Computed values

reaction Rh(EtCp)(chd)* + O* → Rh(cyclo[CH2CHCHCHCHCH])(EtCp)* + OH* on Rh(211) precovered with 7.9 O per nm², 1.78 nm² cell, chd: 1,3-cyclohexadiene; r2SCAN+rVV10//rev-vdW-DF2 (remark: the same calculation in rev-vdW-DF2 missed its lab check on clean surfaces' barriers; the surface itself rearranges; the layer rearranges into a higher form than its reference, and a lower one may exist; the barrier may be too low, as DFT didn't follow the whole path; the slab's lower magnetic state isn't used; the clean surface's cell may differ in width); transition-state destabilization relative to the clean surface, both energies referenced to the gas (positive = less stable): 1.80 eV
zinc-blende ZnSe in F-43m, vacancy of Se next to interstitial H, in its lowest form at each charge; DD-r2SCAN (remark: not checked against measurements); relaxation volume (charge state +1, electron reservoir at the VBM): 1.0 Å3; relaxation volume ΔV$_{rel}$ of the +1 charge state, Fermi energy at the conduction band edge: 12.2 Å3; min. slope of formation energy vs. (001) biaxial tensile strain across orientational variants of the defect, q = +1, E$_{F}$ = VBM: -25 meV/%; maximum dE_f/dε over defect orientations for biaxial tensile strain in the (001) plane, q = +1, E$_{F}$ at the VBM: 40 meV/%; strain derivative of the defect formation energy for uniaxial stress along [110] (tensile strain positive), charge state +1, E$_{F}$ at the VBM, minimum over defect orientations: -16 meV/%; upper limit over orientations of the formation energy vs. tensile strain slope, uniaxial stress along [110], charge +1, Fermi energy at the valence band edge: 56 meV/%
hafnium diboride (HfB$_{2}$) in P6/mmm, hexagonal, N diffusing interstitially, at the highest-energy saddle point for 3D diffusion, N coordinated by 2 B and 3 Hf; r²SCAN; energy ħω of the lower of the two N modes transverse to the diffusion path (frozen lattice): 98 meV; higher vibrational energy ħω of N perpendicular to the migration path (host atoms fixed): 98 meV
reaction Ru(C2H5)Cp(CO)2* → Ru(C2H5)(CO)2* + (Cp)* on Ru(10-15) precovered with 8.9 NH per nm², supercell area of 1.69 nm²; RPBE//rev-vdW-DF2 (remark: the barrier may be too high, as the path starts above the reactants' lowest state; only an estimate, as no saddle converged); energy of the activated complex relative to the reactant in the gas phase: 3.28 eV
Janus WSSe homobilayer with atomic sequence S-W-Se-Se-W-S and stacking sequence AbA BcB from bottom to top, ε$_{biaxial}$ = -4%, registry given bottom first, anions in caps; optB86b-vdW (remark: not checked against measurements); valence band maximum with respect to the top-surface vacuum level: -5.848 eV; energy of the conduction band bottom with the top-side vacuum level set to zero: -4.516 eV
reaction Ti(C6H6)2* → Ti(cyclo[CCHCHCHCHCH])(C6H6)* + H* on Si-terminated C54-TiSi2(111) precovered with 17.6 Ti per nm², supercell area of 1.82 nm²; r2SCAN+rVV10//rev-vdW-DF2 (remark: the same calculation in rev-vdW-DF2 missed its lab check on clean surfaces' barriers; the surface itself rearranges); energy of the activated complex relative to the reactant in the gas phase: -4.30 eV; transition-state destabilization relative to the clean surface, both energies referenced to the gas (positive = less stable): -3.75 eV
bare rutile TiO2(110), ordered monolayer of the phosphonic acid C7H9O3P (R-PO(OH)2 → RPO3H* + H*, R = benzyl, H* on a surface anion), 3.49 molecules per nm², 2 per cell; rev-vdW-DF2 (remark: this kind of calculation missed its lab check; sensitive to the slab's thickness; protons moved, so the layer isn't quite the equation's product); adlayer thickness from the outermost atom of the uncoated surface to that of the adsorbates, disregarding hydrogen: 6.2 Å
monoclinic hafnium oxide, complex formed by Sr incorporated on the Hf sublattice and Ta incorporated on the Hf sublattice (Sr$_{\mathrm{Hf}}$–Ta$_{\mathrm{Hf}}$), most stable configuration of each charge state; HSE (remark: the supercell may bias an open shell's anisotropy; not checked against measurements); minimum principal component of the elastic dipole tensor for q = 0 (positive = expansive): 8.7 eV; intermediate eigenvalue of the elastic dipole tensor in charge state 0 (positive for lattice expansion): 13.0 eV; largest principal value of the elastic dipole tensor in charge state 0 (positive for lattice expansion): 20.5 eV
amorphous InGaZnO4 with 6.9 OH per nm², band of the bend of OH bonded to Ga (the lower in wavenumber of 2 such; one mode per cell) at the reacting site before the step O-H* + TiCl4 → O-TiCl3* + HCl, 1.2 nm² cell; GGA-PBEsol (remark: not checked against measurements; one small patch, and a learned potential made the glass); integrated IR absorption intensity per cell, polarised along the surface normal: 22 km/mol
clean tantalum (110) surface, ordered monolayer of the thiol C6HF5S (R-SH → RS* + ½ H2, R = pentafluorophenyl), Γ = 3.26 molecules nm⁻², 2/cell; optB88-vdW on rev-vdW-DF2 geometries (remark: not checked against measurements; a ring has leant over, and binds through its carbons); energy of reaction per attached molecule starting from the unfunctionalised substrate and the gas (negative if downhill): -3.28 eV
orthorhombic Hf0.5Zr0.5O2 between TiN(111) electrodes with 5.6 more O per nm², O atom (bonded to 2 Hf at 2.10 to 2.29 Å and 3 Ti at 2.14 to 2.40 Å; 3.3 Å from the defect's centre; 1.5 Å outside the electrode's outer plane that the polarization points towards) at F on O's site (3.8 Å into the orthorhombic Hf0.5Zr0.5O2 from the electrode's outer plane that the polarization points towards) in a stack; PBEsol ΔSCF on r2SCAN geometries (remark: atoms' shifts narrowly missed their lab check; one small model of the interface; the oxide has a head-to-head domain wall); O 1s BE shift vs. the same atom without the defect: 0.07 eV; initial-state component of the O 1s CLS vs. the same atom in the defect-free cell: 0.11 eV; O 1s chemical shift due to final-state effects, relative to the same atom in the defect-free system: -0.04 eV
hydroxylated α-cristobalite SiO$_{2}$(101) (4.9 OH/nm², single silanols), etch step (*O)3SiF + HF(g) → (*O)2SiF2 + *OH (HF breaking the Si-O back bond; biaxially strained by +4%), cell area 1.76 nm²; r2SCAN+rVV10; Si-F distance at the transition state (a bond that the reaction forms): 1.92 Å; O-H distance at the transition state (a bond that the reaction forms): 1.15 Å; scissile F–H bond length in the transition structure: 1.22 Å; scissile Si–O bond length in the transition structure: 1.77 Å; lower bound for the imaginary wavenumber at the transition state: 606 1/cm
excess Tl atom dissolved in fluorosilicate glass (SiOF) at 7% F, averaged over the lowest-energy site in each cell; PBEsol on r2SCAN geometries (remark: not checked against measurements; the glass is a bond-switching model); transition level ε(0/+) measured from the VBM: 5.06 eV
wurtzite aluminum nitride, complex formed by Ga incorporated on the Al sublattice and S incorporated on the N sublattice (Ga$_{\mathrm{Al}}$–S$_{\mathrm{N}}$), in the q = +1 charge state; r²SCAN (remark: such values missed their lab check, which had only other elements); initial-state Al 2p BE shift vs. pristine bulk (one atom, 3.9 Å from defect center): 0.30 eV
AlN$_{2}$Ti in I4$_{1}$/amd, tetragonal, Ar diffusing interstitially, in its equilibrium configuration Ar kicks out a host N atom and occupies its site; RPBE on rescaled r2SCAN geometries (remark: not checked against measurements; the small cell strains the interstitial, raising its energy; the small cell strains the saddle, raising its energy); activation barrier for 3D migration neglecting zero-point vibrational energy: 2.34 eV; 3D diffusion barrier with r2SCAN zero-point correction: 2.33 eV
an α-In2Se3-type monolayer of AlInSe2Te (Se-Al-Te-In-Se from the bottom), relaxed from a polar start, fourfold metal below and sixfold above; r²SCAN (remark: not checked against measurements; another form is lower than the polar one); valence band maximum with respect to the top-surface vacuum level: -5.647 eV; energy of the conduction band bottom with the top-side vacuum level set to zero: -5.308 eV
tantalum trialuminide (TaAl$_{3}$) in I4/mmm, tetragonal, tI8 D0₂₂, stretched along [100] under uniaxial stress; GGA-PBEsol; tensile Cauchy stress σ at a strain of 1%: 2.14 GPa; tensile Cauchy stress σ at a strain of 2.5%: 5.27 GPa; tensile Cauchy stress σ at a strain of 5%: 10.2 GPa; tensile Cauchy stress σ at a strain of 7.5%: 14.6 GPa; tensile Cauchy stress σ at a strain of 10%: 18.1 GPa; tensile Cauchy stress σ at a strain of 12.5%: 20.4 GPa
A-lanthanum oxide, complex formed by Al incorporated on the La sublattice and Y incorporated on the La sublattice (Al$_{\mathrm{La}}$–Y$_{\mathrm{La}}$), charge -1, spin 1/2, about Cs symmetry, nucleus: Al with 4 O at 1.78 to 1.82 Å, 1 Y at 3.19 Å and 2 La at 3.24 Å, part of the defect, 3.19 Å from the atom with the most spin; DD-PBE0 on HSE06 geometries (remark: the isotropic part lacks core polarization); isotropic component of the aluminum-27 hyperfine interaction: 17.0 MHz; ²⁷Al dipolar hyperfine coupling b (A$_{∥}$ = a$_{iso}$ + 2b): 0.44 MHz
amorphous mixed oxide of indium, gallium and zinc in the atomic proportions 1:1:2, O atom (of a hydroxyl; neighbours Ga at 1.90 Å (which has 4 O), Zn at 2.07 Å (5 O); H at 0.978 Å; 0.98 Å from the defect) at interstitial H (charge +1; as a hydroxyl; nearest metals Ga at 2.4 Å, Zn at 2.6 Å, Zn at 2.8 Å, Ga at 2.8 Å and In at 3.0 Å), broadening = 1 eV, energy calibrated to expt. ZnO peak; LAK with a full core hole on r2SCAN geometries (remark: not checked against measurements; a learned potential made the glass); O K-edge peak absorption cross section (single peak): 1.84 Mb
freestanding (111)-oriented Hf$_{0.5}$Zr$_{0.5}$O$_{2}$ thin film 6 cation layers thick, cut from the ferroelectric orthorhombic Pca2_1 phase, polarization along c, alternating Hf and Zr planes, 1×2 surface cell, 2 × (OH⁻ on +P, H⁺ on −P), 2 La on Hf sites and 1 O vacancy per 91 Å² cell, dopants in the surface cation layer on the +P side; r2SCAN on r2SCAN+rVV10 geometries (remark: the same calculation in r2SCAN+rVV10 missed its lab check; includes a lasting rearrangement of the host); energy of segregation from the slab's innermost layers (negative when energetically favourable): -2.296 eV per La
freestanding anatase (I41/amd) TiO$_{2}$ (101) slab with 6 cation layers, 2×1, no adsorbates, 1 Ca_Ti + 1 V_O / 39 Å², dopants mid-film; PBEsol on r2SCAN+rVV10 geometries (remark: not checked against measurements); solution energy (taking up rock-salt CaO and giving off rutile TiO2): 1.273 eV per Ca; magnitude of the doping-induced change in the vacuum-level step: 0.04 eV
a-GaZnO (Ga:Zn = 1:1), hydroxyl's H at interstitial H (charge +1); r²SCAN (remark: such values missed their lab check, which had only other elements; a learned potential made the glass; some sites include a lasting rearrangement of the glass); ²H nuclear quadrupole coupling constant C_Q (mean absolute value, 32 sites): 0.232 MHz; lower end of the range of ²H C_Q magnitudes at 32 sites: 0.122 MHz; maximum magnitude of the ²H quadrupolar coupling constant C_Q over 32 sites: 0.305 MHz; standard deviation (1σ) of the magnitude of the ²H quadrupolar coupling constant C_Q over 32 sites: 0.049 MHz; ²H NQCC magnitude abs(C_Q), averaged over the 6 sites where its O is bonded to 2 Ga: 0.200 MHz; average absolute value of C_Q(²H) across the 12 O–H sites whose O has 1 Ga and 1 Zn bonded neighbors: 0.246 MHz
2H-WS2 in P63/mmc, N on S's site next to Ta on W's site, 2H polytype, at the measured lattice, charge 0, atom: Ta with 1 N at 2.03 Å and 5 S at 2.45 to 2.48 Å, part of the defect; r²SCAN; QTAIM atomic charge of Ta in the ground state: 1.86 e
NiF$_{2}$(110), reaction Ni* + F* + HNMe2(g) → Ni(NMe2)* + HF(g) at a top Ni atom (originally bonded to 5 F), 1.20 nm² supercell; rev-vdW-DF2//r2SCAN+rVV10 (remark: not checked against measurements); ΔE$_{uptake}$ of the ligand: 0.87 eV
pre-reactive complex for gas-phase ligand exchange between Sc(C$_{2}$H$_{5}$)$_{2}$Br and Zn(C$_{2}$H$_{5}$)$_{2}$ to form Sc(C$_{2}$H$_{5}$)$_{3}$ and Zn(C$_{2}$H$_{5}$)Br, spin multiplicity 1; ωB97X-D3(BJ); Mayer bond order (MBO) of the additional C–Zn bond linking the reactants: 0.48; total Hirshfeld charge of the reactant 1 fragment: -0.08 e
beta-Si3N4 in P63/m, interstitial Ir, charge +2, spin 1/2, about Ci symmetry, nucleus: Ir with 6 N at 2.26 to 2.54 Å, part of the defect and with the most spin; HSE (remark: transition-metal guests' couplings missed their lab check; the orbital term is left out, and may be large; the isotropic part lacks core polarization; in a test radical the isotropic part was over 25% off the all-electron value); anisotropic ¹⁹³Ir hyperfine constant b (A∥ = a + 2b): 16.2 MHz
monoclinic gallium oxide, W incorporated on the Ga sublattice (W$_{\mathrm{Ga}}$), charge +1, spin 1, on the Ga site with 6 O at a mean 2.00 Å, about C1 symmetry, nucleus: Ga with 6 O at 1.92 to 2.08 Å, 3.1 Å from the atom with the most spin; DD-PBE0 on HSE06 geometries; nuclear quadrupole coupling constant (NQCC) of gallium-69: 11.3 MHz; spin-up minus spin-down electron count in the atom's Voronoi cell: 0.014 electrons
tetragonal (P42/nmc) ZrO2 with Ga on 6.25% of the cation sites and compensating vacancies on 1.56% of the O sites, clamped to the polar phase's (001) plane at +1% biaxial strain, in its own lowest orientation, one quasi-random Zr30Ga2O63 cell; HSE06 on r2SCAN+rVV10 geometries (remark: not checked against measurements); computed band gap E$_{g}$ (counting any defect levels): 5.34 eV
CdMg$_{3}$Te$_{4}$ in P-43m, cubic, B incorporated on the Te sublattice (B$_{\mathrm{Te}}$), alloy with ordered site occupancies; HSE (remark: a further charge may be stable); lowest stable net charge: -2 e
Cl on O's site in amorphous In-Ga-Zn oxide (In:Ga:Zn = 1:3:2), at an O site originally bonded to Ga at 1.79 Å, Zn at 1.94 Å, Zn at 2.10 Å, In at 2.41 Å; HSE (remark: a learned potential made the glass; not checked against measurements; one site in one model; includes a lasting rearrangement of the glass); reaction energy for filling the oxygen vacancy with ½Cl$_{2}$ (charge state 0 → +1, Fermi level at the CBM, negative if favorable): -0.29 eV
Ni(CH$_{3}$N(CH$_{3}$)CH$_{2}$C(CH$_{3}$)O) adsorbed at the (100) face of NiAl with Al termination; rev-vdW-DF2 (remark: this method missed its lab check); ΔE$_{f}$ (vs. Ni(s), CH$_{4}$(g), H$_{2}$O(g), NH$_{3}$(g), H$_{2}$(g)): 2.22 eV
otherwise H-covered Si(110), band of the Ge-Si stretch of SiH3 bonded to Ge (one mode per cell) at the reacting site after the step SiH4(g) → SiH3* + H* (at two bonded surface atoms (bare Ge and bare Ge)), 1.3 nm² cell; rev-vdW-DF2 (remark: the product may have lower forms); average length of the stretching bonds: 2.402 Å